First-principles data

YAg5As (space group P4/mmm); GGA-PBEsol (remark: without LO-TO splitting); maximum zone-center phonon frequency (no LO-TO splitting) 172 cm^-1
NaLiSO4 (space group I-4); HSE (remark: without LO-TO splitting); maximum zone-center phonon frequency (no LO-TO splitting) 1143 cm^-1